Calculations on CaMg14CoO16 (Pmmm) with r2SCAN+U shifted to the HSE06 gap yield a long-wavelength refractive index of 1.72, a high-frequency dielectric constant of 2.96, a n at 589 nm of 1.74, a zero-frequency electronic birefringence Δn(0) of 0.014, a birefringence (λ = 589 nm) of 0.016 and a V-number of 60.
With r2SCAN+rVV10 shifted to the HSE06 gap, we obtain for Cl7In3Se (P3m1) a long-wavelength refractive index of 1.96, a high-frequency dielectric constant of 3.83, a n at 589 nm of 2.02, a zero-frequency electronic birefringence Δn(0) of 0.032, a birefringence (λ = 589 nm) of 0.034 and a V-number of 22.
Calculations on GeSb (C2/m) with r2SCAN+rVV10 shifted to the HSE06 gap yield a long-wavelength refractive index of 4.57, a high-frequency dielectric constant of 20.9, a n at 589 nm of 4.94, a zero-frequency electronic birefringence Δn(0) of 0.121, a birefringence (λ = 589 nm) of 0.174 and an E_onset (direct absorption, α = 1/μm) of 0.64 eV.
Calculations on C17H15N3 (P-1) with r2SCAN+rVV10 shifted to the HSE06 gap yield a long-wavelength refractive index of 1.89, a high-frequency dielectric constant of 3.58, a n at 589 nm of 2.00, a zero-frequency electronic birefringence Δn(0) of 0.511, a birefringence (λ = 589 nm) of 0.626 and a V-number of 8.7.